4H-SiC (P63mc), Ge on C's site, 4H polytype, hexagonal (h) C site, charge +2, 2 unpaired electrons, no free-carrier scattering, 1e20 defects/cm³; PBEsol (partly with r2SCAN force constants) + T-matrix and Boltzmann transport (remark: the same calculation in r2SCAN missed its lab check on dopants that give free carriers; the defect's scattering is probably a little low; leaves out scattering by the defect's spin or reorientation; rough, as its electronic state depends on the k-points; the force constants are rough; sensitive to a small gap between the defect's levels); mean defect-induced phonon scattering rate at 2 THz 24 ns⁻¹; mean defect-induced phonon scattering rate at 3 THz 520 ns⁻¹; mean defect-induced phonon scattering rate at 4 THz 340 ns⁻¹; mean defect-induced phonon scattering rate at 6 THz 190 ns⁻¹; mean defect-induced phonon scattering rate at 8 THz 190 ns⁻¹; mean defect-induced phonon scattering rate at 12 THz 160 ns⁻¹
α-Ga₂O₃, Zn at the Ga position, [defect] = 1×10²⁰ cm⁻³, q = -1, ignoring scattering from mobile carriers; HSE06 (partly with r2SCAN force constants) + T-matrix and Boltzmann transport (remark: the same calculation in r2SCAN missed its lab check on dopants that give free carriers; the defect's scattering is probably a little low); mean defect-induced phonon scattering rate at 1.5 THz 0.14 ns⁻¹; mean defect-induced phonon scattering rate at 2 THz 0.48 ns⁻¹; mean defect-induced phonon scattering rate at 3 THz 4.6 ns⁻¹; mean defect-induced phonon scattering rate at 4 THz 24 ns⁻¹; mean defect-induced phonon scattering rate at 6 THz 26 ns⁻¹; mean defect-induced phonon scattering rate at 8 THz 58 ns⁻¹